First-principles data

| crystal | space group | system | method | remark | result |
|---|---|---|---|---|---|
| α-quartz SiO2 | - | Fe diffusing interstitially, path: the lowest for long-range travel along one line, charge +1 | DFT-r2SCAN | the supercell may bias an open shell's anisotropy; not checked against measurements | lowest principal value of the saddle's elastic dipole less the ground state's orientation average (positive if it expands the crystal) -3.2 eV; middle principal value of the saddle's elastic dipole less the ground state's orientation average (positive if it expands the crystal) -1.1 eV; highest principal value of the saddle's elastic dipole less the ground state's orientation average (positive if it expands the crystal) 1.7 eV |
| a-InGaZnO (In:Ga:Zn = 1:4:1) | - | metal atom (of those within 4 Å) whose 1s level changes most at an O vacancy (charge +2) | HSE06 on r2SCAN geometries | such values missed their lab check; a learned potential made the glass; some sites include a lasting rearrangement of the glass | size of the quadrupole coupling C_Q of ⁷¹Ga (mean over 6 sites where that is Ga) 24.9 MHz; size of the quadrupole coupling C_Q of ⁷¹Ga (lowest of 6 sites where that is Ga) 9.3 MHz; size of the quadrupole coupling C_Q of ⁷¹Ga (highest of 6 sites where that is Ga) 53.6 MHz; scatter (1σ) of the size of the quadrupole coupling C_Q of ⁷¹Ga (over 6 sites where that is Ga) 15.7 MHz |
| hexagonal SiC | P63mc | H_i at the (0001) triple Shockley SF (5,3), 4H polytype, Zhdanov stacking sequence running towards the silicon face, in the +1 charge state | PBEsol on rescaled r2SCAN geometries (VASP) | not checked against measurements; a relaxation didn't converge; uncertain by about 0.01 eV from the potential step across the fault | segregation energy (on the lowest site in or beside the fault, negative if bound, from the side of the polar fault on which the guest's energy is lower) 0.067 eV |
| a regular Zn-O bond near the interface of amorphous Al2O3 on amorphous InGa3Zn2O8 | - | 0.5 Å into the amorphous InGa3Zn2O8 from interface 2, total charge 0, reaction: among the atoms of Zn-O + H2O, a step that breaks O-Al, Al-O and O-H and forms In-O, O-Al and O-H | DFT-r2SCAN | one path at one site in one model; not checked against measurements | reaction energy (final less initial state) 0.22 eV |